Calculated properties

Calculations on the (Al_Si + Zn_Si) complex in c-elemental silicon (charge 0, spin 1/2, about Cs symmetry, nucleus: Si with 4 Si at 2.35 to 2.36 Å, 2.35 Å from the atom with the most spin, mean of 2 alike) with PBEsol on HSE06 geometries (remark: the cell is far too small for this state) yield a spin density integrated over the atom's Voronoi cell of 0.021 electrons.

Calculations on the (B_C + F_C) complex in 4H-carborundum (4H polytype, charge +1, spin 1/2, on the quasi-cubic site of C and the quasi-cubic site of C, about C1 symmetry, nucleus: F with 2 Si at 1.84 to 1.86 Å, part of the defect, 2.54 Å from the atom with the most spin) with HSE06 (remark: this charge is never the stable one) yield a spin density integrated over the atom's Voronoi cell of 0.115 electrons, a Ns↑ − Ns↓ in the atom's PAW sphere of 0.015 electrons and a PAW-sphere p spin population of the atom of 0.021 electrons.

With HSE06, we obtain for the C_O defect in o-hafnium dioxide in Pca2₁ (charge +1, spin 1/2, on the O site with 4 Hf at a mean 2.18 Å, about C1 symmetry, nucleus: Hf with 6 O at 2.05 to 2.25 Å and 1 C at 2.36 Å, 2.36 Å from the atom with the most spin) (remark: the electron may be partly the host's own) a spin density integrated over the atom's Voronoi cell of 0.054 electrons, a Ns↑ − Ns↓ in the atom's PAW sphere of 0.002 electrons, a PAW-sphere p spin population of the atom of 0.004 electrons and an integrated d spin density inside the atomic PAW sphere of 0.039 electrons.

Calculations on the (Ge_Si + Oᵢ) complex in alpha-quartz silicon dioxide (charge -1, spin 1/2, about C1 symmetry, nucleus: Si with 5 O at 1.64 to 1.79 Å, 1.7 Å from the atom with the most spin) with HSE06 yield a spin density integrated over the atom's Voronoi cell of -0.015 electrons, a Ns↑ − Ns↓ in the atom's PAW sphere of -0.006 electrons, a PAW-sphere p spin population of the atom of -0.008 electrons and an integrated d spin density inside the atomic PAW sphere of -0.001 electrons.

With DD-PBE0 on HSE06 geometries, we obtain for the Cᵢ defect in β-trisilicon tetranitride (charge +3, spin 1/2, about Cs symmetry, nucleus: Si with 4 N at 1.67 to 1.89 Å and 1 C at 2.18 Å, 2.18 Å from the atom with the most spin, mean of 2 alike) a spin density integrated over the atom's Voronoi cell of 0.007 electrons.

With r²SCAN on HSE06 geometries, we obtain for the O_P defect in zincblende indium(III) phosphide in F4̄3m (charge 0, spin 1/2, about Td symmetry, nucleus: P with 4 In at 2.55 to 2.58 Å, 4.09 Å from the atom with the most spin, mean of 12 alike) a spin density integrated over the atom's Voronoi cell of 0.023 electrons.

With DD-PBE0 on HSE06 geometries, we obtain for the La_Zr defect in monoclinic ordered Hf₀.₅Zr₀.₅O₂ in Pc (polar orthorhombic phase, Hf and Zr in alternate (001) planes, charge +2, spin 3/2, about C1 symmetry, nucleus: La with 8 O at 2.29 to 2.91 Å, part of the defect, 4.7 Å from the atom with the most spin) (remark: a lower, rearranged state exists; the ground state is unsure; the defect's images may have set the spin's place) a spin density integrated over the atom's Voronoi cell of 0.043 electrons.